Relaxed structures from a DFT study of a neutral As atom on C's site in H-covered diamond(110)

They can include metastable forms and reference structures, such as a clean host or a free molecule. Learned potentials proposed many of the starting structures, and made any amorphous part.

A slab (AsC191H48, net moment 1 μB), relaxed in r2SCAN+rVV10 with the first 48 atoms held:
240
Lattice="10.0618 0 0 0 10.6722 0 0 0 22.5" pbc="T T F"
H 0 0.266 6
H 2.515 0.266 6
H 5.031 0.266 6
H 7.546 0.266 6
H 1.258 2.402 6
H 3.773 2.402 6
H 6.289 2.402 6
H 8.804 2.402 6
H 0 3.823 6
H 2.515 3.823 6
H 5.031 3.823 6
H 7.546 3.823 6
H 1.258 5.96 6
H 3.773 5.96 6
H 6.289 5.96 6
H 8.804 5.96 6
H 0 7.381 6
H 2.515 7.381 6
H 5.031 7.381 6
H 7.546 7.381 6
H 1.258 9.517 6
H 3.773 9.517 6
H 6.289 9.517 6
H 8.804 9.517 6
C 0 0.889 6.882
C 2.515 0.889 6.882
C 5.031 0.889 6.882
C 7.546 0.889 6.882
C 1.258 1.779 6.882
C 3.773 1.779 6.882
C 6.289 1.779 6.882
C 8.804 1.779 6.882
C 0 4.447 6.882
C 2.515 4.447 6.882
C 5.031 4.447 6.882
C 7.546 4.447 6.882
C 1.258 5.336 6.882
C 3.773 5.336 6.882
C 6.289 5.336 6.882
C 8.804 5.336 6.882
C 0 8.004 6.882
C 2.515 8.004 6.882
C 5.031 8.004 6.882
C 7.546 8.004 6.882
C 1.258 8.893 6.882
C 3.773 8.893 6.882
C 6.289 8.893 6.882
C 8.804 8.893 6.882
C 1.258 2.67 8.125
C 3.773 2.67 8.127
C 6.288 2.67 8.127
C 8.804 2.67 8.125
C 0 3.555 8.125
C 2.516 3.555 8.126
C 5.031 3.555 8.126
C 7.546 3.555 8.126
C 1.258 6.227 8.125
C 3.773 6.227 8.125
C 6.289 6.227 8.125
C 8.804 6.227 8.125
C 0 7.113 8.125
C 2.516 7.113 8.125
C 5.031 7.113 8.125
C 7.546 7.113 8.125
C 1.258 9.785 8.125
C 3.774 9.785 8.126
C 6.288 9.785 8.126
C 8.804 9.785 8.125
C 0 10.671 8.125
C 2.516 10.671 8.126
C 5.031 10.671 8.127
C 7.546 10.671 8.126
C 0 0.889 9.383
C 2.516 0.89 9.385
C 5.031 0.89 9.388
C 7.546 0.89 9.385
C 1.258 1.779 9.383
C 3.773 1.779 9.388
C 6.288 1.779 9.388
C 8.804 1.779 9.383
C 0 4.446 9.382
C 2.516 4.446 9.384
C 5.031 4.446 9.383
C 7.546 4.446 9.384
C 1.258 5.336 9.383
C 3.773 5.336 9.383
C 6.288 5.336 9.383
C 8.804 5.336 9.383
C 0 8.004 9.382
C 2.516 8.005 9.383
C 5.031 8.005 9.384
C 7.546 8.005 9.383
C 1.258 8.894 9.382
C 3.774 8.895 9.384
C 6.288 8.895 9.384
C 8.804 8.894 9.382
C 0 0 10.639
C 2.517 0.001 10.643
C 5.031 0.003 10.647
C 7.545 0.001 10.643
C 1.258 2.667 10.641
C 3.773 2.668 10.649
C 6.288 2.668 10.649
C 8.804 2.667 10.641
C 0 3.556 10.639
C 2.516 3.556 10.643
C 5.031 3.556 10.643
C 7.546 3.556 10.643
C 1.258 6.225 10.639
C 3.773 6.226 10.639
C 6.289 6.226 10.639
C 8.803 6.225 10.639
C 0 7.114 10.638
C 2.516 7.115 10.639
C 5.031 7.115 10.641
C 7.546 7.115 10.639
C 1.258 9.784 10.639
C 3.774 9.785 10.643
C 6.288 9.785 10.643
C 8.804 9.784 10.639
C 0 0.887 11.897
C 2.516 0.89 11.904
C 5.031 0.893 11.911
C 7.545 0.89 11.904
C 1.258 1.778 11.898
C 3.774 1.78 11.915
C 6.288 1.78 11.915
C 8.804 1.778 11.898
C 0 4.445 11.894
C 2.516 4.444 11.9
C 5.031 4.448 11.892
C 7.546 4.444 11.9
C 1.259 5.334 11.896
C 3.773 5.335 11.898
C 6.289 5.335 11.898
C 8.803 5.334 11.896
C 0 8.003 11.894
C 2.516 8.007 11.895
C 5.031 8.006 11.898
C 7.546 8.007 11.895
C 1.258 8.893 11.894
C 3.774 8.896 11.9
C 6.287 8.896 11.9
C 8.804 8.893 11.894
C 1.259 6.225 13.149
C 3.768 6.231 13.146
C 6.294 6.231 13.146
C 8.803 6.225 13.149
C 0 7.111 13.148
C 5.031 0.009 13.171
C 1.257 2.664 13.154
C 3.772 2.671 13.185
C 6.29 2.671 13.185
C 8.805 2.664 13.154
C 0 3.558 13.15
C 2.515 3.556 13.163
C 5.031 3.557 13.178
C 7.547 3.556 13.163
C 2.514 7.117 13.15
C 5.031 7.115 13.155
C 7.548 7.117 13.15
C 1.257 9.778 13.151
C 3.775 9.785 13.162
C 6.287 9.785 13.162
C 8.805 9.778 13.151
C 0 10.667 13.151
C 2.515 10.671 13.16
C 7.547 10.671 13.16
C 5.031 4.533 14.311
C 0 0.882 14.41
C 2.509 0.883 14.426
C 5.031 0.903 14.45
C 7.553 0.883 14.426
C 1.25 1.77 14.414
C 8.812 1.77 14.414
C 2.511 4.444 14.418
C 7.551 4.444 14.418
C 0 4.457 14.402
C 1.258 5.336 14.409
C 3.772 5.327 14.423
C 6.289 5.327 14.423
C 8.804 5.336 14.409
C 0 7.998 14.404
C 2.516 8.003 14.412
C 5.031 8.004 14.417
C 7.546 8.003 14.412
C 1.255 8.879 14.405
C 3.774 8.888 14.417
C 6.287 8.888 14.417
C 8.807 8.879 14.405
C 3.77 1.783 14.459
C 6.291 1.783 14.459
C 1.22 2.694 15.631
C 8.842 2.694 15.631
C 0 3.551 15.624
C 1.256 6.244 15.641
C 3.772 6.241 15.647
C 6.289 6.241 15.647
C 8.806 6.244 15.641
C 0 7.095 15.638
C 2.516 7.094 15.643
C 5.031 7.092 15.646
C 7.546 7.094 15.643
C 1.25 9.776 15.634
C 8.812 9.776 15.634
C 0 10.636 15.638
C 2.501 10.623 15.646
C 7.561 10.623 15.646
C 2.456 3.543 15.653
C 7.605 3.543 15.653
C 3.772 9.791 15.654
C 6.29 9.791 15.654
C 5.031 10.652 15.667
C 3.598 2.582 15.769
C 6.464 2.582 15.769
H 3.28 1.87 16.516
H 6.782 1.87 16.516
H 0 4.142 16.543
H 1.245 9.177 16.548
H 8.817 9.177 16.548
H 2.462 0.509 16.582
H 7.599 0.509 16.582
H 0 0.554 16.559
H 5.031 0.577 16.586
H 1.21 2.107 16.554
H 8.852 2.107 16.554
H 2.422 4.151 16.56
H 7.64 4.151 16.56
H 3.781 5.634 16.554
H 6.28 5.634 16.554
H 1.253 5.651 16.558
H 8.809 5.651 16.558
H 0 7.693 16.552
H 2.516 7.69 16.558
H 5.031 7.686 16.563
H 7.546 7.69 16.558
H 3.772 9.189 16.566
H 6.29 9.189 16.566
As 5.031 3.388 16.774
H 5.031 2.273 17.865

A slab (AsC191H48, net moment 1 μB), relaxed in r2SCAN+rVV10 with the first 48 atoms held:
240
Lattice="10.0618 0 0 0 10.6722 0 0 0 22.5" pbc="T T F"
H 0 0.266 6
H 2.515 0.266 6
H 5.031 0.266 6
H 7.546 0.266 6
H 1.258 2.402 6
H 3.773 2.402 6
H 6.289 2.402 6
H 8.804 2.402 6
H 0 3.823 6
H 2.515 3.823 6
H 5.031 3.823 6
H 7.546 3.823 6
H 1.258 5.96 6
H 3.773 5.96 6
H 6.289 5.96 6
H 8.804 5.96 6
H 0 7.381 6
H 2.515 7.381 6
H 5.031 7.381 6
H 7.546 7.381 6
H 1.258 9.517 6
H 3.773 9.517 6
H 6.289 9.517 6
H 8.804 9.517 6
C 0 0.889 6.882
C 2.515 0.889 6.882
C 5.031 0.889 6.882
C 7.546 0.889 6.882
C 1.258 1.779 6.882
C 3.773 1.779 6.882
C 6.289 1.779 6.882
C 8.804 1.779 6.882
C 0 4.447 6.882
C 2.515 4.447 6.882
C 5.031 4.447 6.882
C 7.546 4.447 6.882
C 1.258 5.336 6.882
C 3.773 5.336 6.882
C 6.289 5.336 6.882
C 8.804 5.336 6.882
C 0 8.004 6.882
C 2.515 8.004 6.882
C 5.031 8.004 6.882
C 7.546 8.004 6.882
C 1.258 8.893 6.882
C 3.773 8.893 6.882
C 6.289 8.893 6.882
C 8.804 8.893 6.882
C 1.258 2.671 8.126
C 3.773 2.67 8.125
C 6.289 2.67 8.125
C 8.804 2.671 8.126
C 0 3.556 8.126
C 2.516 3.556 8.126
C 5.031 3.556 8.124
C 7.546 3.556 8.126
C 1.258 6.227 8.126
C 3.773 6.227 8.127
C 6.289 6.227 8.127
C 8.804 6.227 8.126
C 0 7.112 8.125
C 2.515 7.113 8.126
C 5.031 7.113 8.127
C 7.546 7.113 8.126
C 1.257 9.784 8.124
C 3.773 9.784 8.126
C 6.289 9.784 8.126
C 8.804 9.784 8.124
C 0 10.671 8.125
C 2.515 10.67 8.125
C 5.031 10.67 8.125
C 7.547 10.67 8.125
C 0 0.892 9.382
C 2.514 0.889 9.383
C 5.031 0.889 9.384
C 7.548 0.889 9.383
C 1.258 1.78 9.384
C 3.772 1.778 9.383
C 6.29 1.778 9.383
C 8.804 1.781 9.384
C 0 4.448 9.385
C 2.515 4.447 9.387
C 5.031 4.446 9.381
C 7.547 4.447 9.387
C 1.258 5.337 9.386
C 3.773 5.336 9.387
C 6.289 5.336 9.387
C 8.804 5.337 9.386
C 0 8.003 9.382
C 2.515 8.003 9.384
C 5.031 8.003 9.386
C 7.547 8.004 9.384
C 1.256 8.893 9.382
C 3.773 8.892 9.385
C 6.289 8.893 9.385
C 8.805 8.893 9.382
C 0 0.004 10.637
C 1.257 2.67 10.643
C 3.769 2.665 10.641
C 6.292 2.665 10.641
C 8.805 2.67 10.643
C 0 3.56 10.644
C 2.514 3.558 10.645
C 5.031 3.556 10.632
C 7.547 3.558 10.645
C 1.257 6.227 10.644
C 3.773 6.226 10.649
C 6.289 6.226 10.649
C 8.805 6.227 10.644
C 0 7.116 10.642
C 2.514 7.117 10.644
C 5.031 7.115 10.649
C 7.548 7.117 10.644
C 1.254 9.784 10.636
C 3.772 9.782 10.641
C 6.289 9.782 10.641
C 8.807 9.784 10.636
C 2.511 10.669 10.637
C 5.031 10.669 10.64
C 7.551 10.669 10.637
C 0 0.894 11.898
C 2.508 0.881 11.894
C 5.031 0.881 11.899
C 7.554 0.881 11.894
C 1.256 1.781 11.899
C 3.759 1.758 11.892
C 6.303 1.758 11.892
C 8.805 1.781 11.899
C 0 4.449 11.904
C 2.512 4.448 11.908
C 5.031 4.44 11.891
C 7.55 4.448 11.908
C 1.256 5.34 11.905
C 3.767 5.336 11.914
C 6.295 5.336 11.914
C 8.806 5.34 11.905
C 0 8.008 11.896
C 2.508 8.015 11.897
C 5.031 8.007 11.905
C 7.554 8.015 11.897
C 1.253 8.901 11.894
C 3.771 8.897 11.901
C 6.291 8.897 11.901
C 8.809 8.901 11.894
C 3.753 2.63 13.149
C 6.309 2.63 13.149
C 5.031 3.447 13.064
C 0 0.009 13.153
C 2.51 -0.001 13.155
C 7.552 -0.001 13.155
C 1.255 2.67 13.164
C 8.807 2.67 13.164
C 0 3.564 13.164
C 2.51 3.562 13.167
C 7.552 3.562 13.167
C 1.251 6.231 13.162
C 8.811 6.231 13.162
C 3.747 6.258 13.164
C 6.315 6.258 13.164
C 0 7.122 13.157
C 2.499 7.141 13.155
C 5.031 7.127 13.175
C 7.563 7.141 13.155
C 1.252 9.788 13.152
C 3.771 9.785 13.159
C 6.291 9.785 13.159
C 8.809 9.788 13.152
C 5.031 10.67 13.159
C 0 0.897 14.417
C 2.506 0.882 14.422
C 5.031 0.879 14.428
C 7.556 0.881 14.422
C 1.255 1.778 14.423
C 3.767 1.752 14.435
C 6.295 1.752 14.435
C 8.807 1.778 14.423
C 0 4.459 14.432
C 2.463 4.463 14.449
C 7.598 4.463 14.448
C 1.23 5.343 14.437
C 8.831 5.343 14.437
C 0 8.015 14.415
C 2.503 8.031 14.422
C 5.031 8.024 14.429
C 7.559 8.031 14.422
C 1.248 8.904 14.411
C 3.769 8.903 14.423
C 6.293 8.903 14.423
C 8.813 8.904 14.411
C 3.604 5.462 14.468
C 6.457 5.462 14.468
As 5.031 4.412 14.607
C 1.246 9.802 15.643
C 8.816 9.802 15.643
C 0 10.663 15.645
C 3.71 2.574 15.743
C 6.352 2.574 15.743
C 1.245 2.682 15.662
C 8.817 2.682 15.662
C 0 3.545 15.66
C 2.501 3.531 15.687
C 7.561 3.531 15.687
C 1.245 6.268 15.668
C 3.721 6.332 15.712
C 6.341 6.332 15.712
C 8.816 6.268 15.668
C 0 7.119 15.657
C 5.031 7.143 15.677
C 2.475 7.166 15.686
C 7.587 7.166 15.686
C 3.768 9.802 15.658
C 6.293 9.802 15.658
C 2.502 10.643 15.652
C 7.56 10.643 15.652
C 5.031 10.652 15.662
C 5.031 3.279 16.04
H 2.476 0.545 16.579
H 7.586 0.545 16.579
H 0 0.576 16.567
H 5.031 0.575 16.58
H 3.519 1.912 16.584
H 6.543 1.912 16.584
H 1.233 2.087 16.577
H 8.829 2.087 16.577
H 0 4.132 16.583
H 2.497 4.114 16.613
H 7.565 4.114 16.613
H 1.248 5.682 16.592
H 3.724 5.715 16.62
H 6.337 5.715 16.62
H 8.814 5.682 16.592
H 0 7.719 16.569
H 5.031 7.749 16.583
H 2.424 7.777 16.587
H 7.637 7.778 16.587
H 1.232 9.214 16.562
H 3.766 9.21 16.576
H 6.296 9.21 16.576
H 8.83 9.214 16.562
H 5.031 3.775 17.017

A slab (AsC191H48, net moment 1 μB), relaxed in r2SCAN+rVV10 with the first 48 atoms held:
240
Lattice="10.0618 0 0 0 10.6722 0 0 0 22.5" pbc="T T F"
H 0 0.266 6
H 2.515 0.266 6
H 5.031 0.266 6
H 7.546 0.266 6
H 1.258 2.402 6
H 3.773 2.402 6
H 6.289 2.402 6
H 8.804 2.402 6
H 0 3.823 6
H 2.515 3.823 6
H 5.031 3.823 6
H 7.546 3.823 6
H 1.258 5.96 6
H 3.773 5.96 6
H 6.289 5.96 6
H 8.804 5.96 6
H 0 7.381 6
H 2.515 7.381 6
H 5.031 7.381 6
H 7.546 7.381 6
H 1.258 9.517 6
H 3.773 9.517 6
H 6.289 9.517 6
H 8.804 9.517 6
C 0 0.889 6.882
C 2.515 0.889 6.882
C 5.031 0.889 6.882
C 7.546 0.889 6.882
C 1.258 1.779 6.882
C 3.773 1.779 6.882
C 6.289 1.779 6.882
C 8.804 1.779 6.882
C 0 4.447 6.882
C 2.515 4.447 6.882
C 5.031 4.447 6.882
C 7.546 4.447 6.882
C 1.258 5.336 6.882
C 3.773 5.336 6.882
C 6.289 5.336 6.882
C 8.804 5.336 6.882
C 0 8.004 6.882
C 2.515 8.004 6.882
C 5.031 8.004 6.882
C 7.546 8.004 6.882
C 1.258 8.893 6.882
C 3.773 8.893 6.882
C 6.289 8.893 6.882
C 8.804 8.893 6.882
C 1.257 2.669 8.127
C 3.772 2.669 8.126
C 6.29 2.669 8.126
C 8.805 2.669 8.127
C 0 3.555 8.128
C 2.514 3.555 8.127
C 5.031 3.556 8.116
C 7.548 3.555 8.127
C 1.257 6.227 8.126
C 3.771 6.23 8.124
C 6.291 6.23 8.124
C 8.805 6.227 8.126
C 0 7.111 8.126
C 2.514 7.114 8.125
C 5.031 7.114 8.127
C 7.548 7.114 8.125
C 1.256 9.785 8.125
C 3.773 9.785 8.127
C 6.289 9.785 8.127
C 8.806 9.785 8.125
C 0 10.671 8.125
C 2.514 10.67 8.126
C 5.031 10.671 8.127
C 7.547 10.67 8.126
C 0 0.886 9.387
C 2.512 0.885 9.387
C 5.031 0.888 9.39
C 7.55 0.885 9.387
C 1.256 1.777 9.387
C 3.771 1.776 9.387
C 6.291 1.776 9.387
C 8.805 1.777 9.387
C 0 4.446 9.388
C 2.513 4.447 9.386
C 5.031 4.448 9.359
C 7.549 4.447 9.386
C 1.256 5.336 9.387
C 3.768 5.341 9.38
C 6.294 5.341 9.38
C 8.806 5.336 9.387
C 0 8 9.384
C 2.51 8.009 9.383
C 5.031 8.008 9.385
C 7.552 8.009 9.383
C 1.254 8.892 9.382
C 3.772 8.895 9.385
C 6.29 8.895 9.385
C 8.808 8.892 9.382
C 1.254 2.664 10.648
C 3.764 2.666 10.645
C 6.298 2.666 10.645
C 8.808 2.664 10.648
C 0 3.556 10.649
C 2.51 3.556 10.647
C 5.031 3.566 10.603
C 7.552 3.556 10.647
C 1.256 6.226 10.646
C 8.806 6.226 10.646
C 3.756 6.252 10.633
C 6.306 6.252 10.633
C 0 7.113 10.646
C 2.507 7.127 10.64
C 5.031 7.126 10.644
C 7.555 7.127 10.64
C 1.253 9.773 10.643
C 3.771 9.777 10.647
C 6.291 9.777 10.647
C 8.809 9.773 10.643
C 0 10.666 10.645
C 2.505 10.657 10.641
C 5.031 10.666 10.648
C 7.557 10.657 10.641
C 5.031 4.57 11.751
C 0 0.881 11.907
C 2.496 0.86 11.896
C 5.031 0.874 11.914
C 7.566 0.86 11.896
C 3.739 1.737 11.895
C 6.323 1.737 11.895
C 1.25 1.771 11.907
C 8.812 1.771 11.907
C 0 4.444 11.911
C 2.508 4.445 11.907
C 7.554 4.445 11.907
C 1.255 5.336 11.91
C 8.807 5.337 11.91
C 3.751 5.377 11.883
C 6.311 5.377 11.883
C 0 7.997 11.908
C 2.513 8.003 11.909
C 5.031 8.006 11.911
C 7.549 8.003 11.909
C 1.254 8.888 11.908
C 3.771 8.891 11.91
C 6.29 8.891 11.91
C 8.807 8.888 11.908
C 3.599 2.539 13.184
C 6.463 2.539 13.184
C 1.229 2.662 13.177
C 8.832 2.662 13.177
C 2.463 3.547 13.181
C 7.599 3.547 13.181
C 0 3.554 13.176
As 5.031 3.57 13.216
C 1.258 6.22 13.174
C 3.775 6.235 13.186
C 6.287 6.235 13.186
C 8.804 6.22 13.174
C 0 7.11 13.171
C 2.512 7.117 13.176
C 5.031 7.122 13.18
C 7.55 7.117 13.176
C 1.252 9.773 13.169
C 3.77 9.775 13.173
C 6.292 9.775 13.173
C 8.81 9.773 13.169
C 0 10.668 13.17
C 2.507 10.657 13.174
C 5.031 10.662 13.174
C 7.555 10.657 13.174
C 0 0.88 14.44
C 5.031 0.872 14.443
C 1.248 1.764 14.446
C 8.814 1.764 14.446
C 0 4.448 14.443
C 1.255 5.335 14.445
C 8.807 5.335 14.445
C 0 8 14.43
C 2.509 8.012 14.436
C 5.031 8.013 14.441
C 7.553 8.012 14.436
C 1.251 8.886 14.431
C 3.77 8.89 14.436
C 6.292 8.89 14.436
C 8.811 8.886 14.431
C 2.493 0.856 14.461
C 7.569 0.856 14.461
C 3.736 1.727 14.471
C 6.325 1.727 14.471
C 2.507 4.449 14.462
C 7.555 4.449 14.462
C 3.749 5.38 14.507
C 6.313 5.38 14.507
C 5.031 4.576 14.69
C 1.25 2.677 15.678
C 3.755 2.668 15.703
C 6.307 2.668 15.703
C 8.812 2.677 15.678
C 0 3.537 15.675
C 2.504 3.532 15.689
C 7.557 3.532 15.689
C 1.254 6.25 15.675
C 3.746 6.299 15.717
C 6.316 6.299 15.718
C 8.808 6.25 15.675
C 0 7.097 15.668
C 2.493 7.131 15.687
C 5.031 7.131 15.692
C 7.569 7.131 15.687
C 1.246 9.78 15.673
C 3.769 9.789 15.675
C 6.293 9.789 15.675
C 8.816 9.78 15.673
C 0 10.642 15.67
C 2.499 10.625 15.686
C 5.031 10.641 15.677
C 7.563 10.626 15.686
C 5.031 3.523 15.806
H 2.495 0.546 16.604
H 7.567 0.546 16.604
H 0 0.561 16.589
H 5.031 0.565 16.594
H 1.245 2.085 16.596
H 3.725 2.061 16.609
H 6.337 2.061 16.609
H 8.817 2.085 16.596
H 0 4.129 16.593
H 2.5 4.123 16.609
H 7.562 4.123 16.609
H 1.256 5.66 16.595
H 3.75 5.701 16.635
H 6.313 5.701 16.635
H 8.806 5.66 16.595
H 0 7.693 16.583
H 2.457 7.738 16.593
H 5.031 7.741 16.596
H 7.605 7.738 16.593
H 1.228 9.183 16.585
H 3.776 9.192 16.589
H 6.286 9.192 16.589
H 8.834 9.183 16.585
H 5.031 3.998 16.795

A slab (AsC191H48, net moment 1 μB), relaxed in r2SCAN+rVV10 with the first 48 atoms held:
240
Lattice="10.0618 0 0 0 10.6722 0 0 0 22.5" pbc="T T F"
H 0 0.266 6
H 2.515 0.266 6
H 5.031 0.266 6
H 7.546 0.266 6
H 1.258 2.402 6
H 3.773 2.402 6
H 6.289 2.402 6
H 8.804 2.402 6
H 0 3.823 6
H 2.515 3.823 6
H 5.031 3.823 6
H 7.546 3.823 6
H 1.258 5.96 6
H 3.773 5.96 6
H 6.289 5.96 6
H 8.804 5.96 6
H 0 7.381 6
H 2.515 7.381 6
H 5.031 7.381 6
H 7.546 7.381 6
H 1.258 9.517 6
H 3.773 9.517 6
H 6.289 9.517 6
H 8.804 9.517 6
C 0 0.889 6.882
C 2.515 0.889 6.882
C 5.031 0.889 6.882
C 7.546 0.889 6.882
C 1.258 1.779 6.882
C 3.773 1.779 6.882
C 6.289 1.779 6.882
C 8.804 1.779 6.882
C 0 4.447 6.882
C 2.515 4.447 6.882
C 5.031 4.447 6.882
C 7.546 4.447 6.882
C 1.258 5.336 6.882
C 3.773 5.336 6.882
C 6.289 5.336 6.882
C 8.804 5.336 6.882
C 0 8.004 6.882
C 2.515 8.004 6.882
C 5.031 8.004 6.882
C 7.546 8.004 6.882
C 1.258 8.893 6.882
C 3.773 8.893 6.882
C 6.289 8.893 6.882
C 8.804 8.893 6.882
C 0 0.001 8.126
C 1.256 2.669 8.129
C 3.768 2.665 8.123
C 6.294 2.665 8.123
C 8.806 2.669 8.129
C 0 3.557 8.129
C 2.513 3.555 8.127
C 5.031 3.553 8.102
C 7.549 3.555 8.127
C 1.256 6.229 8.128
C 3.771 6.231 8.128
C 6.291 6.231 8.128
C 8.806 6.229 8.128
C 0 7.116 8.128
C 2.512 7.118 8.128
C 5.031 7.115 8.131
C 7.55 7.118 8.128
C 1.254 9.786 8.125
C 3.772 9.784 8.127
C 6.29 9.784 8.127
C 8.808 9.786 8.125
C 2.51 10.666 8.125
C 5.031 10.667 8.126
C 7.552 10.666 8.125
C 5.031 4.438 9.341
C 0 0.89 9.391
C 2.506 0.876 9.383
C 5.031 0.877 9.387
C 7.556 0.876 9.383
C 1.256 1.778 9.389
C 3.755 1.752 9.375
C 6.307 1.752 9.375
C 8.806 1.778 9.389
C 0 4.448 9.391
C 2.509 4.448 9.388
C 7.552 4.448 9.388
C 1.254 5.341 9.39
C 3.763 5.339 9.386
C 6.298 5.339 9.386
C 8.808 5.341 9.39
C 0 8.011 9.389
C 2.505 8.02 9.384
C 5.031 8.011 9.39
C 7.557 8.02 9.384
C 1.253 8.904 9.387
C 3.771 8.899 9.39
C 6.291 8.899 9.39
C 8.809 8.904 9.387
C 5.031 3.432 10.484
C 3.75 2.626 10.622
C 6.311 2.626 10.622
C 2.507 3.559 10.647
C 7.555 3.559 10.647
C 1.249 6.234 10.65
C 8.813 6.234 10.65
C 3.737 6.271 10.635
C 6.325 6.271 10.635
C 2.495 7.147 10.638
C 7.567 7.147 10.638
C 0 0.006 10.655
C 2.512 0 10.654
C 7.55 0 10.654
C 1.255 2.667 10.653
C 8.807 2.667 10.653
C 0 3.56 10.653
C 0 7.124 10.651
C 5.031 7.132 10.656
C 1.254 9.788 10.654
C 3.771 9.785 10.655
C 6.291 9.785 10.655
C 8.808 9.788 10.654
C 5.031 10.669 10.654
C 0 0.893 11.919
C 2.512 0.886 11.921
C 5.031 0.881 11.922
C 7.55 0.886 11.921
C 1.258 1.782 11.919
C 3.773 1.766 11.924
C 6.289 1.766 11.924
C 8.804 1.782 11.919
As 5.031 4.444 11.932
C 0 4.45 11.919
C 2.461 4.459 11.921
C 7.601 4.459 11.921
C 1.229 5.342 11.919
C 8.833 5.342 11.919
C 3.597 5.467 11.921
C 6.465 5.467 11.921
C 0 8.01 11.918
C 2.508 8.02 11.919
C 5.031 8.015 11.919
C 7.554 8.02 11.919
C 1.253 8.903 11.919
C 3.77 8.902 11.919
C 6.292 8.902 11.919
C 8.809 8.903 11.919
C 0 0.007 13.182
C 2.512 0 13.186
C 7.55 0 13.186
C 3.751 2.625 13.229
C 6.311 2.625 13.229
C 1.255 2.666 13.185
C 8.807 2.666 13.185
C 0 3.561 13.184
C 2.507 3.56 13.196
C 7.555 3.56 13.196
C 1.249 6.233 13.187
C 8.813 6.233 13.187
C 3.738 6.269 13.208
C 6.324 6.269 13.208
C 0 7.125 13.184
C 2.495 7.147 13.201
C 5.031 7.133 13.183
C 7.567 7.147 13.201
C 1.254 9.787 13.183
C 3.771 9.784 13.184
C 6.291 9.784 13.184
C 8.808 9.787 13.183
C 5.031 10.67 13.187
C 5.031 3.433 13.381
C 0 0.894 14.448
C 0 4.452 14.448
C 0 8.014 14.447
C 5.031 8.015 14.448
C 3.77 8.896 14.449
C 6.292 8.896 14.449
C 2.505 0.877 14.462
C 5.031 0.878 14.461
C 7.557 0.877 14.462
C 3.754 1.747 14.479
C 6.308 1.747 14.479
C 1.255 1.774 14.451
C 8.807 1.774 14.451
C 5.031 4.44 14.536
C 2.509 4.451 14.458
C 7.553 4.451 14.458
C 1.254 5.338 14.45
C 3.763 5.335 14.467
C 6.299 5.335 14.467
C 8.808 5.338 14.45
C 2.503 8.025 14.456
C 7.558 8.025 14.456
C 1.251 8.901 14.451
C 8.811 8.901 14.451
C 1.253 2.685 15.682
C 3.762 2.674 15.712
C 6.3 2.674 15.712
C 8.808 2.685 15.682
C 0 3.542 15.68
C 2.509 3.538 15.691
C 7.553 3.538 15.691
C 1.255 6.249 15.681
C 8.807 6.249 15.681
C 3.768 6.254 15.689
C 6.294 6.254 15.689
C 0 7.103 15.679
C 2.509 7.107 15.684
C 5.031 7.104 15.68
C 7.553 7.107 15.684
C 1.249 9.8 15.687
C 3.77 9.796 15.686
C 6.292 9.795 15.686
C 8.813 9.8 15.687
C 2.507 10.644 15.691
C 5.031 10.645 15.691
C 7.555 10.644 15.691
C 0 10.66 15.684
C 5.031 3.526 15.761
H 0 0.583 16.599
H 2.507 0.566 16.608
H 5.031 0.569 16.606
H 7.554 0.566 16.608
H 1.249 2.092 16.599
H 3.736 2.079 16.626
H 6.326 2.079 16.627
H 8.812 2.092 16.599
H 0 4.135 16.597
H 2.502 4.134 16.607
H 7.56 4.134 16.607
H 1.254 5.656 16.599
H 3.769 5.664 16.608
H 6.293 5.664 16.609
H 8.808 5.657 16.599
H 0 7.694 16.597
H 2.505 7.696 16.604
H 5.031 7.699 16.595
H 7.557 7.696 16.604
H 1.24 9.202 16.6
H 3.77 9.196 16.599
H 6.292 9.196 16.599
H 8.822 9.202 16.6
H 5.031 4.081 16.703
